Calculations on the reaction O-H* + Ru(C6H6)(chd) → O-Ru(C6H6)(chd·H)* (Ru(C6H6)(chd) = (benzene)(1,3-cyclohexadiene)ruthenium) at a full inhibitor layer of acetic acid (bound by AcOH + OH* → C2H3O2* + H2O; 0.7 per nm²) on methylated amorphous SiO2 with 2.8 Si-CH3/nm² and 1.4 OH/nm² (model of SiOCH) (1.45 nm² cell) with HSE06-D3(BJ)//r2SCAN+rVV10 (remark: not checked against measurements; a spectator ligand has slipped on or left its metal; from a constrained structure, not a true saddle; one patch of a glass that a learned potential made; the slab may have a lower form) yield a ΔETS (vs. separated reactants) of 1.53 eV, a barrier height measured from the adsorbed state of 2.23 eV and a transition-state energy difference between the inhibited and uninhibited surfaces (inhibited − uninhibited, each at its best site) of 1.33 eV.

Calculations on the reaction MoO2Cl2 → MoO2Cl* + Cl* at a full inhibitor layer of acetylacetone (enol) (bound by Hacac → C5H7O2* + ½ H2; 2.7 per nm²) on W(110) (clean surface) (1.48 nm² cell) with r2SCAN+rVV10 (remark: not checked against measurements; the top may be a constrained point on the way into the layer) yield a ΔETS (vs. separated reactants) of 0.02 eV.

Calculations on the reaction Hf(NMe2)4 → HfC8H24N4(H)* (in which the surface's O-H bond parts, with what it took from the surface in brackets; Hf(NMe2)4 = tetrakis(dimethylamido)hafnium) at a full inhibitor layer of hexanethiol (bound by HexSH + OH* → C6H13S* + H2O; 4.2 per nm²), less one molecule per cell, on amorphous HfO2 with 6.7 OH per nm² (1.19 nm² cell) with optB88-vdW//r2SCAN+rVV10 (remark: not checked against measurements; from a constrained structure, not a true saddle; one patch of a glass that a learned potential made; the reference layer relaxed to a lower form; the top may be a constrained point on the way into the layer) yield a ΔETS (vs. separated reactants) of -0.73 eV and a transition-state energy difference between the inhibited and uninhibited surfaces (inhibited − uninhibited, each at its best site) of 1.55 eV.

With r2SCAN+rVV10, we obtain for the reaction N-H* + Hf(NMe2)4 → N-Hf(NMe2)3* + HNMe2 (Hf(NMe2)4 = tetrakis(dimethylamido)hafnium) at a full inhibitor layer of butylamine (bound by BuNH2 → C4H11N*; 1.7 per nm²), less one molecule per cell, on a-Si3N4 slab terminated by NH2 (4.3 nm⁻²) and NH (4.3 nm⁻²) (1.16 nm² cell) (remark: not checked against measurements; its edge-sharing tetrahedra may be unusually reactive; one patch of a glass that a learned potential made; the slab has a lower form) a ΔETS (vs. separated reactants) of -1.14 eV, a barrier height measured from the adsorbed state of 0.39 eV, a transition-state energy difference between the inhibited and uninhibited surfaces (inhibited − uninhibited, each at its best site) of -0.23 eV, an energy change of reaction from isolated reactants to adsorbed products of -1.17 eV and a reaction energy from the separated reactants to the separated products of -1.33 eV.

Calculations on the reaction AlMe2(OiPr) → C5H12AlO* + H* (by C-H scission; AlMe2(OiPr) = isopropoxodimethylaluminium) at a full inhibitor layer of acetic acid (bound by AcOH → C2H3O2* + ½ H2; 6.7 per nm²) on Cu(111) (clean surface) (1.48 nm² cell) with optB88-vdW//r2SCAN+rVV10 (remark: not checked against measurements; the inhibitors move aside, over an unknown barrier) yield a ΔETS (vs. separated reactants) of 1.28 eV, a barrier height measured from the adsorbed state of 1.94 eV, a transition-state energy difference between the inhibited and uninhibited surfaces (inhibited − uninhibited, each at its best site) of 1.72 eV and an energy change of reaction from isolated reactants to adsorbed products of 0.59 eV.

With rev-vdW-DF2 on r2SCAN+rVV10 geometries, we obtain for the reaction Si-C + H2O → Si-OH + H-C of one molecule with one Si-C bond in hydrogenated amorphous silicon carbonitride (SiCN:H) with 39% H (modelled as Si36N22C28H54) (at one 1.91 Å bond picked for a low transition state, with the attacked Si bonded to 1 N and 3 C, and the leaving C to 4 Si at angles of 99°, 102° and 108° to the bond) (remark: barely checked against measurements; the glass is a bond-switching model; other bonds change too; probably about 0.2 eV too low, to judge by coupled cluster on molecules; the highest of 3 saddles) an E(TS) − E(free molecule) − E(empty glass) of 0.83 eV and a ΔE‡ relative to the molecule's lowest minimum beside the bond of 1.00 eV.

Calculations on the reaction MoCl5 → MoCl4* + Cl* at a full inhibitor layer of (dimethylamino)trimethylsilane (bound by SiMe3(NMe2) → SiC4H12N* + CH3*; 0.9 per nm²) on adsorbate-free amorphous Al2O3 (1.11 nm² cell) with rev-vdW-DF2//r2SCAN+rVV10 (remark: not checked against measurements; an unconfirmed saddle; one patch of a glass that a learned potential made) yield a ΔETS (vs. separated reactants) of -0.73 eV and a barrier height measured from the adsorbed state of 0.55 eV.

With r2SCAN+rVV10, we obtain for the reaction [C5H7O2]* + MoOF4 → F* + [C5H7O2]MoOF3* at a full inhibitor layer of acetylacetone (enol) (bound by Hacac → C5H7O2* + ½ H2; 3.3 per nm²) on bare Mo(110) (1.54 nm² cell) (remark: not checked against measurements; from a constrained structure, not a true saddle) a ΔETS (vs. separated reactants) of -0.59 eV.

With r2SCAN+rVV10, we obtain for the reaction Mo(NtBu)2(NMe2)2 → Mo(NtBu)2(NMe2)* + NMe2* (Mo(NtBu)2(NMe2)2 = bis(tert-butylimido)bis(dimethylamido)molybdenum) at a full inhibitor layer of 3-hexyne (bound by hexyne → C6H9* + ½ H2; 2.8 per nm²), less one molecule per cell, on clean (100)-oriented TiN surface (1.78 nm² cell) (remark: not checked against measurements; from a constrained structure, not a true saddle) a ΔETS (vs. separated reactants) of 0.41 eV, a barrier height measured from the adsorbed state of 1.47 eV and a transition-state energy difference between the inhibited and uninhibited surfaces (inhibited − uninhibited, each at its best site) of 3.43 eV.

With r2SCAN+rVV10, we obtain for the reaction O-[C4H12NSi]* + Ti(NMe2)4 → O-Ti(NMe2)3* + [C4H12NSi]NMe2* (Ti(NMe2)4 = tetrakis(dimethylamido)titanium) at a full inhibitor layer of bis(dimethylamino)dimethylsilane (bound by SiMe2(NMe2)2 + H* → SiC4H12N* + C2H7N; 2.0 per nm²) on a-TiO2 with a surface OH coverage of 4.1 per nm² (1.46 nm² cell) (remark: not checked against measurements; from a constrained structure, not a true saddle; one patch of a glass that a learned potential made; the true top may be higher) a ΔETS (vs. separated reactants) of 0.32 eV and a barrier height measured from the adsorbed state of 1.20 eV.

Calculations on the reaction O-H* + Hf(MeCp)2Me(OMe) → O-Hf(MeCp)2(OMe)* + CH4 (Hf(MeCp)2Me(OMe) = methoxo(methyl)bis(methylcyclopentadienyl)hafnium) on a-Ta2O5 with a surface OH coverage of 4.7 per nm² (1.27 nm² cell) with optB88-vdW//r2SCAN+rVV10 (remark: r2SCAN+rVV10 missed its lab check on barriers; one patch of a glass that a learned potential made; the slab has a lower form) yield a ΔETS (vs. separated reactants) of -1.46 eV.

With RPBE//r2SCAN+rVV10, we obtain for the reaction SiH3(g) + H* → SiH4(g) (abstraction by a radical) at a surface Si atom at a step's edge on H-covered Si(001)-2×1 with unrebonded SB steps (4.73 nm² cell) (remark: r2SCAN+rVV10 missed its lab check on barriers; a barrierless path may exist) a relative energy of the transition state (zero = separated reactants) of 0.20 eV and an Ea,rev (from adsorbed products) of 0.56 eV.